Simulation summary

PET-MAD-S 1.6 (machine-learned potential) run on monoclinic Mg10TlAl [C2] finished: cell volume per atom = 22 A^3/atom
r²SCAN run on cubic Mg3ZnO4 [Pm-3m], under +1.5% shear between [001] and [110] (remark: without LO-TO splitting) finished: highest optical phonon frequency at Γ = 533 cm^-1
HSE run on hexagonal InMnO3 [P63/mmc], -2.4% (0001) biaxial strain (remark: not the ground state) finished: magnetization M = 0.8 μB/atom
MACE-MPA-0 (machine-learned potential) run on tetragonal Bi2RuAlO6 [I4/m] finished: cell volume per atom = 12 A^3/atom
LDA run on TaNb5N6 [C2/m] finished: crystal density = 9.644 g/cm³, average nearest-neighbor distance ⟨dNN⟩ = 2.201 Å, a-axis lattice constant = 15.01 Å, b-axis lattice constant = 2.890 Å, unit-cell edge length c = 5.790 Å, lattice parameter β (conventional cell) = 90.00 °
r²SCAN run on 10H-ZnS [P63mc], +1.6% biaxial strain in the (0001) plane finished: CBM effective mass = 0.19 m0 [measured: unstrained ZnS (hexagonal (C6v)): electron mass 0.28 m_e (single crystal)]
GGA-PBEsol run on trigonal InBN2 [P3m1] finished: a-axis lattice constant = 3.034 Å, unit-cell edge length c = 5.184 Å, crystal density = 6.172 g/cm³, average nearest-neighbor distance ⟨dNN⟩ = 1.701 Å
LDA run on rhombohedral Ge3Si2 [R3m], -1.6% (0001) biaxial strain finished: CBM effective mass = 0.25 m0
SevenNet-l3i5 (machine-learned potential) run on rhombohedral HfSnO4 [R-3m] finished: cell volume per atom = 11 A^3/atom
GGA-PBE run on rock-salt ZrC [Fm-3m] finished: bulk modulus B0 = 223 GPa [measured: bulk modulus 223 GPa (cubic, polycrystal, 293 K)]
LDA run on tetragonal HfZr3O8 [P-42m], +1% (001) biaxial strain finished: cell volume per atom = 11 A^3/atom
GGA-PBEsol run on orthorhombic Pt3ZnO6 [Cmmm], under uniaxial strain of +0.5% in the [100] direction finished: cell volume per atom = 11 A^3/atom